rev-vdW-DF2 gives solid Si3O3Cl6 (SMILES Cl[Si]1(Cl)O[Si](Cl)(Cl)O[Si](Cl)(Cl)O1) (molecular crystal, space group P$\bar{1}$, Z = 2 in the primitive cell) a ⟨Si–Cl⟩ of 2.025 angstrom, a ⟨Si–O⟩ of 1.641 angstrom, a nearest Cl–Cl distance between neighbouring molecules of 3.51 angstrom, a nearest Si–O distance between neighboring molecules of 3.73 angstrom and a nearest Cl–Si distance between neighboring molecules of 4.14 angstrom.
rev-vdW-DF2 predicts that solid C2H8ClNOSi (SMILES C[N+]1(C)O[SiH2-]1Cl) (molecular crystal, space group P-1, 2 formula units per primitive cell) has a ⟨Si–Cl⟩ of 2.139 angstrom, a ⟨Si–O⟩ of 1.697 angstrom, a ⟨Si–N⟩ of 2.025 angstrom, a nearest Cl–Si distance between neighboring molecules of 3.71 angstrom, a nearest Si–H distance between neighboring molecules of 3.13 angstrom and a nearest Cl–H distance between neighboring molecules of 2.77 angstrom.